DFT results

Task: estimate the scalar-relativistic r2SCAN result for an isolated pair of neutral Ni and Bi atoms (lowest electronic state found, spin-unrestricted).
Answer: net number of unpaired spins (1.5 Å apart) 3, net number of unpaired spins (1.6 Å apart) 1, net number of unpaired spins (1.8 Å apart) 1, net number of unpaired spins (2 Å apart) 1 and net number of unpaired spins (2.2 Å apart) 3

Q: What does scalar-relativistic r2SCAN give for an isolated pair of neutral He and Zn atoms (lowest electronic state found, spin-unrestricted)?
A: The net number of unpaired spins (0.05 Å apart) is 2, the net number of unpaired spins (0.07 Å apart) is 2, the net number of unpaired spins (0.1 Å apart) is 2, the net number of unpaired spins (0.125 Å apart) is 2, the net number of unpaired spins (0.15 Å apart) is 2 and the net number of unpaired spins (0.2 Å apart) is 2.

Task: estimate the scalar-relativistic MP2 result for the isolated neutral Mo–Pt diatomic system (different orbitals for different spins, lowest state found) (remark: unlike r2SCAN's).
Answer: net number of unpaired spins (1.8 Å apart) 2

Task: estimate the scalar-relativistic r2SCAN result for the isolated neutral B–Cl diatomic system (different orbitals for different spins, lowest state found).
Answer: net number of unpaired spins (0.07 Å apart) 4, net number of unpaired spins (0.1 Å apart) 4, net number of unpaired spins (0.125 Å apart) 2, net number of unpaired spins (0.15 Å apart) 2, net number of unpaired spins (0.2 Å apart) 2 and net number of unpaired spins (0.25 Å apart) 2

Q: What does scalar-relativistic LDA give for an isolated pair of neutral Tc and Cs atoms (lowest electronic state found, spin-unrestricted) (remark: unlike r2SCAN's)?
A: The net number of unpaired spins (0.5 Å apart) is 2, the net number of unpaired spins (1.8 Å apart) is 2, the net number of unpaired spins (2 Å apart) is 2 and the net number of unpaired spins (2.4 Å apart) is 2.

Task: estimate the scalar-relativistic r2SCAN result for an isolated pair of neutral Cu and As atoms (lowest electronic state found, spin-unrestricted).
Answer: net number of unpaired spins (2 Å apart) 2

Task: estimate the scalar-relativistic r2SCAN result for the isolated neutral C–Zn diatomic system (different orbitals for different spins, lowest state found).
Answer: net number of unpaired spins (0.9 Å apart) 2, net number of unpaired spins (1 Å apart) 2, net number of unpaired spins (1.1 Å apart) 2, net number of unpaired spins (1.2 Å apart) 2, net number of unpaired spins (1.3 Å apart) 2 and net number of unpaired spins (1.4 Å apart) 2

Q: What does scalar-relativistic ωB97M-V give for the isolated neutral Be–Ar diatomic system (different orbitals for different spins, lowest state found) (remark: unlike r2SCAN's)?
A: The net number of unpaired spins (0.7 Å apart) is 0.00.